Computed values

At the GGA-PBEsol level, Cs2H2SeS (Pm, #6) shows a mean electronic dielectric constant ε∞ of 3.086 and a directionally averaged long-wavelength refractive index of 1.757. At the EV93 level, Nb2SrCa3O9 (P-3m1, #164) shows a mean electronic dielectric constant ε∞ of 3.836, a directionally averaged long-wavelength refractive index of 1.958 and a double refraction (ne − no) of -0.178. At the GGA-PBEsol level, LuYCsF7 (Amm2, #38) (lattice fixed to that of CsLuScF7) shows a mean electronic dielectric constant ε∞ of 2.429 and a directionally averaged long-wavelength refractive index of 1.559. At the GGA-PBEsol level, magnesium ditantalate (C2/m, #12) (remark: doubtful: the cells may differ in a second way, such as a distortion that only some of them made, so their differences needn't come from the stated change) shows a mean electronic dielectric constant ε∞ of 4.161. At the GGA-PBEsol level, Bi2In2S5O (P1) shows a mean electronic dielectric constant ε∞ of 10.57 and a directionally averaged long-wavelength refractive index of 3.251. According to GGA-PBEsol, Hg2LiBSe4 (I-4, #82) (remark: doubtful) has a mean electronic dielectric constant ε∞ of 9.629 and a directionally averaged long-wavelength refractive index of 3.103. According to r²SCAN, AlInHg2I4 (P1, #1) (remark: doubtful: differences from other cells or methods may come from unequal k-meshes, smearings or other settings) has a mean electronic dielectric constant ε∞ of 5.177. According to r²SCAN+D3(BJ)-ATM, strontium trisulfide (Pc, #7) has a mean electronic dielectric constant ε∞ of 4.886 and a directionally averaged long-wavelength refractive index of 2.211.